Computed values

DFT (PBEsol) gives the [01-1]-oriented step edge, as found on vicinal surfaces inclined toward (111), on the (211) face of W (Im-3m, No. 229) (no reconstruction, monolayer-high, from the (533) vicinal surface with 14.6 Å wide terraces) (remark: the same calculation in r2SCAN+rVV10 missed its lab check; not converged with the slab's thickness or the k-mesh; depends on the convention for the terraces' area, here their perpendicular projection) an energy to form one repeat length of step edge of 405 meV and a step energy per unit length of 90.6 meV/Å.